Calculated properties

| Formula | Symmetry | Functional | Spontaneous polarization P_s [μC/cm2] | experimental value |
|---|---|---|---|---|
| AgZnScS3 | R3m, rhombohedral | r2SCAN, at 0 K, by one route | 5.0 | - |
| BiBO3 | R3m | r2SCAN, at 0 K, by one route | 18.6 | - |
| Cs2YF5 | P4/mmm, tetragonal | r2SCAN, at 0 K, by one route | 0.0 | - |
| Cs2TeS2 | Cmc21 | r2SCAN+rVV10, at 0 K, by one route | 37.6 | - |
| NaBiTi2O6 (sodium bismuth titanate) | Pc, monoclinic | r2SCAN, at 0 K, by one route | 80.7 | Bi0.5Na0.5TiO3 (alloy, rhombohedral perovskite, R3c): spontaneous polarisation = 40 μC/cm² (298 K, approximate) |
| AlO(OH) | Pmn21 | PBEsol, at 0 K, by one route | 23.0 | - |
| WOCl4 (tungsten oxytetrachloride) | I4, tetragonal | r2SCAN+D4, at 0 K, by one route | 27.1 | - |